1. α-cristobalite SiO2(101) with 4.9 single silanols per nm², band of the bend of CH bonded to two C and Ru (mixed with the skeletal bend at CH bonded to two C and Ru; the 5th highest in wavenumber of 5 such; 6 modes per cell) at the reacting site after the step O-H* + Ru(EtCp)(dmpd) → O-Ru(EtCp)* + Hdmpd (dmpd = 2,4-dimethylpentadienyl), 1.6 nm² cell: rev-vdW-DF2 (remark: not checked against measurements; the product may have lower forms) absolute IR intensity A per cell (E-field perpendicular to the surface) 48 km/mol
2. reaction Ir(CH3CH(CH2)CH3)F5* → Ir(CH3C(CH2)CH3)F5* + H* on Al/Ir-terminated IrAl(110): harmonic transition-state theory on RPBE//rev-vdW-DF2 log10(k_rev/s⁻¹) at 300 °C, per site at unit coverages 3.9